Computed values

Compound	Space group	Case	Method	Remark	Result
AuSnBi intermetallic	No. 216	-	r2SCAN+SOC	-	Fermi-surface average of vF 6.464 10⁵ m/s
Al2Cu2NiIrTi2	No. 115	-	HSEsol	-	density of states N(E) averaged over approximately EF ± 0.4 eV 0.433 states/eV per atom
La3SO3	No. 148	neutral Cu at an interstitial site, 28-atom cell, from the pure elements	PBEsol	-	energy of formation 0.85 eV
ordered Cs2CaCl2I0.5Br1.5	No. 38	-	HSE06	-	heat of formation -2.22 eV per atom
Pd2Au6Al intermetallic	No. 12	(100) face, 21.1 Å film	PET-OMAD-S (machine-learned potential)	-	specific surface energy 1.17 J m⁻²
VZr4CN4(110) slab	No. 107	4.5 Å film	PBEsol	-	specific surface energy 1.52 J m⁻²
Mg8La	-	(110) film, about 14 Å thick ({100} on the underlying cubic axes)	HSE06	-	work function Φ 3.38 eV
RhCo4 intermetallic	No. 166	(10-11) face, 8.8 Å film	optB88-vdW	-	work function Φ 4.42 eV
ilmenite TiNiO3	No. 148	Sn dopant on a Ni site, 12.5% Sn	HSE06	not the ground state	computed largest Eg near the Fermi energy 3.038 eV; computed electronic gap between occupied and empty levels 0.000 eV; net magnetic moment of the simulation cell (spin only) 12 μ_B; highest spin magnetic moment among all atomic sites 1.691 μ_B
Au6Ag5In	Immm	-	HSEsol	-	computed energy band gap 0.00 eV
copper rhodium selenide CuRh2Se4	No. 141	Ti dopant on a Rh site, 1 in 8	PBEsol	-	density of states N(E) averaged over approximately EF ± 0.4 eV 0.382 states/eV per atom
Tl2MgSiTe4	No. 121	-	AM05	-	electron effective mass 0.38 m0